Simulation summary

crystal	case	theory	remark	result
gaseous CF2=C=CF2	name: tetrafluoroallene	B2GP-PLYP-D3(BJ)//ωB97X-D3(BJ)	-	vertical IP 11.05 eV; adiabatic ionisation potential (AIP) 10.06 eV; adiabatic electron affinity 0.51 eV
gaseous Sn(NEtMe)4	name: tetrakis(ethylmethylamido)tin	r²SCAN-D4//ωB97X-D3(BJ)	not checked against measurements	vertical IP 6.63 eV; adiabatic ionisation potential (AIP) 6.62 eV; adiabatic electron affinity 0.62 eV; vertical detachment energy of the anion 1.65 eV
gaseous SiCl(OSiH3)	name: chloro(siloxo)silicon	PBE0-D3(BJ)//ωB97X-D3(BJ)	not checked against measurements	vertical IP 9.72 eV; adiabatic ionisation potential (AIP) 8.94 eV; EA_v 0.48 eV; adiabatic electron affinity 0.81 eV; vertical detachment energy of the anion 1.11 eV
gaseous IrO2F	name: fluorodioxoiridium	B2GP-PLYP-D3(BJ)//ωB97X-D3(BJ)	not checked against measurements; the double hybrid and the other functionals disagree; spin-contaminated	vertical IP 12.23 eV
gaseous SiPh	name: phenylsilicon	CCSD(T)//ωB97X-D3(BJ)	not checked against measurements	vertical IP 6.76 eV; adiabatic ionisation potential (AIP) 6.60 eV; EA_v 1.14 eV; adiabatic electron affinity 1.24 eV; vertical detachment energy of the anion 1.21 eV
gaseous VO(OH)	name: hydroxooxovanadium	r²SCAN-D4//ωB97X-D3(BJ)	not checked against measurements	vertical IP 8.38 eV; EA_v 1.30 eV; adiabatic electron affinity 1.50 eV; vertical detachment energy of the anion 1.46 eV
gaseous MoO	name: molybdenum monoxide	ωB97M-V//ωB97X-D3(BJ)	not checked against measurements	vertical IP 7.65 eV; EA_v 1.17 eV
gaseous As(SiMe3)Cl2	name: dichloro(trimethylsilyl)arsine	r²SCAN-D4//ωB97X-D3(BJ)	not checked against measurements	vertical IP 8.49 eV; adiabatic ionisation potential (AIP) 8.04 eV; adiabatic electron affinity 1.73 eV; vertical detachment energy of the anion 3.46 eV
gaseous MoMeCl2	name: dichloro(methyl)molybdenum	B2GP-PLYP-D3(BJ)//ωB97X-D3(BJ)	not checked against measurements	vertical IP 8.50 eV; adiabatic ionisation potential (AIP) 8.29 eV; EA_v 1.36 eV; adiabatic electron affinity 2.05 eV; vertical detachment energy of the anion 2.60 eV
gaseous HfCl2(OH)	name: dichloro(hydroxo)hafnium	ωB97M-V//ωB97X-D3(BJ)	not checked against measurements	vertical IP 7.58 eV; adiabatic ionisation potential (AIP) 7.33 eV; EA_v 0.93 eV; adiabatic electron affinity 1.05 eV; vertical detachment energy of the anion 1.35 eV
gaseous WF5(OH)	name: pentafluoro(hydroxo)tungsten	B2GP-PLYP-D3(BJ)//ωB97X-D3(BJ)	not checked against measurements	vertical IP 13.83 eV; adiabatic ionisation potential (AIP) 11.94 eV; EA_v 1.98 eV; adiabatic electron affinity 2.64 eV; vertical detachment energy of the anion 3.27 eV
gaseous SiH(NH2)2	name: diamidohydridosilicon	PBE0-D3(BJ)//ωB97X-D3(BJ)	not checked against measurements	vertical IP 7.30 eV; adiabatic ionisation potential (AIP) 5.94 eV; EA_v -0.03 eV; adiabatic electron affinity 0.67 eV; vertical detachment energy of the anion 1.55 eV
gaseous Zr(SH)2	name: bis(sulfanyl)zirconium	ωB97M-V//ωB97X-D3(BJ)	not checked against measurements; a ground state's spin is unsure	vertical IP 6.97 eV; adiabatic ionisation potential (AIP) 6.79 eV; EA_v 1.31 eV; adiabatic electron affinity 1.51 eV
gaseous Hf(NEtMe)3	name: tris(ethylmethylamido)hafnium	ωB97M-V//ωB97X-D3(BJ)	not checked against measurements	vertical IP 5.30 eV; first adiabatic ionization energy (cation relaxes to a rearranged structure) 4.81 eV
gaseous POBr	name: bromooxophosphorus	ωB97M-V//ωB97X-D3(BJ)	not checked against measurements	vertical IP 10.80 eV; adiabatic ionisation potential (AIP) 10.68 eV; EA_v 1.14 eV; adiabatic electron affinity 1.47 eV; vertical detachment energy of the anion 1.78 eV
gaseous TiCpH2	name: (cyclopentadienyl)dihydridotitanium	PBE0-D3(BJ)//ωB97X-D3(BJ)	not checked against measurements	vertical IP 7.47 eV; first adiabatic ionization energy (cation relaxes to a rearranged structure) 6.25 eV; EA_v 0.71 eV; adiabatic electron affinity 0.95 eV; vertical detachment energy of the anion 1.11 eV
gaseous RuI(CO)	name: carbonyliodoruthenium	r²SCAN-D4//ωB97X-D3(BJ)	not checked against measurements; a ground state's spin is unsure	vertical IP 8.47 eV; adiabatic ionisation potential (AIP) 8.00 eV; adiabatic electron affinity 2.72 eV
gaseous TeMe(NCO)	name: (isocyanato)(methyl)tellurium	B2GP-PLYP-D3(BJ)//ωB97X-D3(BJ)	not checked against measurements	vertical IP 8.24 eV; adiabatic ionisation potential (AIP) 8.14 eV; EA_v 0.20 eV; adiabatic electron affinity 1.39 eV; vertical detachment energy of the anion 2.68 eV
gaseous RhI3	name: rhodium triiodide	B2GP-PLYP-D3(BJ)//ωB97X-D3(BJ)	not checked against measurements; a ground state's spin is unsure; spin-contaminated; an electronic state is unsure	vertical IP 9.15 eV
gaseous SiI(NMe2)	name: (dimethylamido)iodosilicon	CCSD(T)//ωB97X-D3(BJ)	not checked against measurements	vertical IP 8.55 eV; adiabatic ionisation potential (AIP) 8.23 eV; EA_v 0.12 eV; adiabatic electron affinity 0.68 eV; vertical detachment energy of the anion 1.46 eV
gaseous YH3	name: yttrium trihydride	B2GP-PLYP-D3(BJ)//ωB97X-D3(BJ)	not checked against measurements	vertical IP 9.44 eV; first adiabatic ionization energy (cation relaxes to a rearranged structure) 7.40 eV; EA_v 0.56 eV; adiabatic electron affinity 0.84 eV; vertical detachment energy of the anion 0.96 eV
gaseous AlH2(nPr)	name: dihydrido(propyl)aluminium	B2GP-PLYP-D3(BJ)//ωB97X-D3(BJ)	-	vertical IP 9.72 eV; adiabatic ionisation potential (AIP) 8.70 eV
gaseous SiH2(vinyl)	name: dihydrido(vinyl)silicon	r²SCAN-D4//ωB97X-D3(BJ)	not checked against measurements	vertical IP 8.00 eV; adiabatic ionisation potential (AIP) 7.34 eV; EA_v 0.78 eV; adiabatic electron affinity 1.20 eV; vertical detachment energy of the anion 1.67 eV
gaseous [InCl3]2	name: indium trichloride dimer	ωB97M-V//ωB97X-D3(BJ)	not checked against measurements	vertical IP 11.82 eV; adiabatic ionisation potential (AIP) 10.29 eV; EA_v 1.24 eV; adiabatic electron affinity 2.78 eV; vertical detachment energy of the anion 4.45 eV